Calculated properties

According to r2SCAN, Ba2Mg3AgGe4 [P-4m2] has a first-neighbor distance r(Mg–Ge) of 2.70 Å, a first-neighbor distance r(Ag–Ge) of 2.75 Å and a first-neighbor distance r(Ba–Ge) of 3.55 Å.
According to r2SCAN, PrPt4B [P6/mmm, #191] has a first-neighbor distance r(Pt–B) of 2.20 Å, a nearest-neighbour spacing d(Pt–Pt) of 2.74 Å and a first-neighbor distance r(Pr–Pt) of 3.14 Å.
According to r2SCAN+rVV10, Eu2(C4O4)2(C2O4)·4H2O [P21/c, #14] has a first-neighbor distance r(H–O) of 0.97 Å, a first-neighbor distance r(C–O) of 1.24 Å and a first-neighbor distance r(Eu–O) of 2.40 Å.
According to r2SCAN+rVV10, Cs4Rb3KH8 [R-3m, #166] has a first-neighbor distance r(K–H) of 2.92 Å, a first-neighbor distance r(Rb–H) of 2.97 Å and a first-neighbor distance r(Cs–H) of 3.11 Å.
At the r2SCAN level, Ni8Ge2Sb [C2/m, #12] shows a first-neighbor distance r(Ni–Ge) of 2.33 Å and a first-neighbor distance r(Ni–Sb) of 2.52 Å.
At the r2SCAN+rVV10 level, C7H15NO3 [P21, #4] shows a first-neighbor distance r(H–O) of 0.99 Å, a first-neighbor distance r(C–H) of 1.08 Å, a first-neighbor distance r(C–O) of 1.25 Å and a first-neighbor distance r(C–N) of 1.49 Å.
At the r2SCAN level, Pd4PtAu5 [P-1, #2] shows a nearest-neighbour spacing d(Pd–Pd) of 2.80 Å, a first-neighbor distance r(Pd–Au) of 2.81 Å, a first-neighbor distance r(Pt–Au) of 2.82 Å and a nearest-neighbour spacing d(Au–Au) of 2.83 Å.
According to r2SCAN+rVV10, C8H36N4O16P4 [P-1, #2] has a first-neighbor distance r(H–O) of 0.97 Å, a first-neighbor distance r(H–N) of 1.04 Å, a first-neighbor distance r(C–H) of 1.09 Å, a first-neighbor distance r(C–N) of 1.49 Å and a first-neighbor distance r(P–O) of 1.50 Å.
At the r2SCAN level, Cu6FeGeS8 [F-43m, #216] shows a first-neighbor distance r(Fe–S) of 2.23 Å, a first-neighbor distance r(Cu–S) of 2.25 Å and a first-neighbor distance r(Ge–S) of 2.25 Å.
According to r2SCAN, LaIr2Sn2 [P21/m, #11] has a first-neighbor distance r(Ir–Sn) of 2.61 Å, a nearest-neighbour spacing d(Ir–Ir) of 2.66 Å and a first-neighbor distance r(La–Ir) of 2.97 Å.
According to r2SCAN, SrRuZnGa2 [P4/mmm, #123] has a first-neighbor distance r(Ru–Ga) of 2.37 Å, a first-neighbor distance r(Ru–Zn) of 2.44 Å and a first-neighbor distance r(Sr–Zn) of 3.36 Å.
According to r2SCAN, Y4Ni2Zn5 [P2/m, #10] has a nearest-neighbour spacing d(Ni–Ni) of 2.52 Å, a nearest-neighbour spacing d(Zn–Zn) of 2.58 Å, a first-neighbor distance r(Ni–Zn) of 2.62 Å and a first-neighbor distance r(Y–Ni) of 2.74 Å.
At the r2SCAN+U+rVV10 level, Rb2LiMnBr6 [P-3m1] shows a first-neighbor distance r(Mn–Br) of 2.58 Å, a first-neighbor distance r(Li–Br) of 2.67 Å and a first-neighbor distance r(Rb–Br) of 3.64 Å.
At the r2SCAN level, SrAl [Cmcm, #63] shows a nearest-neighbour spacing d(Al–Al) of 2.65 Å and a first-neighbor distance r(Sr–Al) of 3.44 Å.
At the r2SCAN+U level, Ni2Fe3P6TeO24 [R3] shows a first-neighbor distance r(P–O) of 1.50 Å, a first-neighbor distance r(Fe–O) of 1.93 Å, a first-neighbor distance r(Te–O) of 2.04 Å and a first-neighbor distance r(Ni–O) of 2.06 Å.
At the r2SCAN+U level, Mg14CoAlO16 [P4/mmm, #123] shows a first-neighbor distance r(Al–O) of 1.93 Å, a first-neighbor distance r(Mg–O) of 1.96 Å and a first-neighbor distance r(Co–O) of 2.10 Å.
At the r2SCAN level, LaAg4In [F-43m, #216] shows a nearest-neighbour spacing d(Ag–Ag) of 2.81 Å, a first-neighbor distance r(Ag–In) of 3.31 Å and a first-neighbor distance r(La–Ag) of 3.31 Å.
At the r2SCAN+U level, LiMo3O4(PO4)3 [P-1, #2] shows a first-neighbor distance r(P–O) of 1.52 Å, a first-neighbor distance r(Mo–O) of 1.67 Å and a first-neighbor distance r(Li–O) of 2.14 Å.
According to r2SCAN, Ti3Ru4Zn [R-3m, #166] has a first-neighbor distance r(Ti–Ru) of 2.54 Å and a first-neighbor distance r(Ru–Zn) of 2.63 Å.
According to r2SCAN, Ta2V3Mo4 [C2/m, #12] has a first-neighbor distance r(V–Mo) of 2.60 Å, a nearest-neighbour spacing d(Mo–Mo) of 2.65 Å and a first-neighbor distance r(Ta–Mo) of 2.68 Å.
According to r2SCAN+U, RbMnO2 [P-1, #2] has a first-neighbor distance r(Mn–O) of 1.89 Å and a first-neighbor distance r(Rb–O) of 2.76 Å.
According to r2SCAN, Y2MgPt4Zn3 [P-4m2] has a first-neighbor distance r(Pt–Zn) of 2.46 Å, a first-neighbor distance r(Mg–Pt) of 2.63 Å and a first-neighbor distance r(Y–Zn) of 3.09 Å.
At the r2SCAN+rVV10 level, GeTe2 [C2/c, #15] shows a first-neighbor distance r(Ge–Te) of 2.60 Å.
According to r2SCAN, CuAuGa2Se4 [I-4] has a first-neighbor distance r(Cu–Se) of 2.42 Å, a first-neighbor distance r(Ga–Se) of 2.43 Å and a first-neighbor distance r(Au–Se) of 2.59 Å.
According to r2SCAN, Ba3AgAl [P21/m, #11] has a nearest-neighbour spacing d(Al–Al) of 2.65 Å, a first-neighbor distance r(Ba–Ag) of 3.48 Å and a first-neighbor distance r(Ba–Al) of 3.56 Å.
According to r2SCAN, CaAg3In3 [Pmmn, #59] has a first-neighbor distance r(Ag–In) of 2.74 Å and a first-neighbor distance r(Ca–Ag) of 3.41 Å.
According to r2SCAN+rVV10, Ba2ScGaSe5 [Cmc21] has a first-neighbor distance r(Ga–Se) of 2.35 Å, a first-neighbor distance r(Sc–Se) of 2.59 Å and a first-neighbor distance r(Ba–Se) of 3.21 Å.
At the r2SCAN+rVV10 level, Ba2SrBi2 [Cmc21, #36] shows a first-neighbor distance r(Sr–Bi) of 3.24 Å and a first-neighbor distance r(Ba–Bi) of 3.55 Å.
According to r2SCAN+rVV10, C19H12N2O2S [P-1] has a first-neighbor distance r(C–H) of 1.08 Å, a first-neighbor distance r(O–N) of 1.23 Å, a first-neighbor distance r(C–N) of 1.29 Å, a nearest-neighbour spacing d(C–C) of 1.38 Å and a first-neighbor distance r(N–S) of 1.66 Å.
According to r2SCAN, Ba2AgAu4Ga3 [P-4m2, #115] has a first-neighbor distance r(Au–Ga) of 2.62 Å, a first-neighbor distance r(Ag–Au) of 2.76 Å and a first-neighbor distance r(Ba–Au) of 3.53 Å.
At the r2SCAN level, Li4SrYb2P4 [Immm, #71] shows a nearest-neighbour spacing d(P–P) of 2.38 Å, a first-neighbor distance r(Li–P) of 2.54 Å, a first-neighbor distance r(Yb–P) of 2.95 Å and a first-neighbor distance r(Sr–P) of 3.09 Å.
At the r2SCAN+rVV10 level, CrPoBr [P3m1] shows a first-neighbor distance r(Cr–Br) of 2.67 Å and a first-neighbor distance r(Cr–Po) of 2.77 Å.